First-principles data

According to B2GP-PLYP-D3(BJ)//ωB97X-D3(BJ), gaseous FeH2(CO)4 (name: tetracarbonyldihydridoiron) (remark: not checked against measurements; a ground state's spin is unsure) has an adiabatic IP (cation undergoes rearrangement) of 8.98 eV. At the r²SCAN+rVV10 level, CF2 on an amorphous SiO2 surface with an Si-CH3 density of 4.1 nm⁻² (coverage 0.69 per nm², intact) (remark: one small patch, and a learned potential made the glass; at best metastable, as a reacted form is lower in r2SCAN+rVV10) shows an E_def,surf of 0.01 eV, an adsorbate preparation energy of 0.00 eV, an adsorbate-slab interaction energy, excluding deformation energies of -0.37 eV, a nonlocal vdW term of the adsorption energy of -0.23 eV, a ΔE_ZPE on adsorption of 0.03 eV and an ω_max of the adsorbate (harmonic) of 1223 cm-1.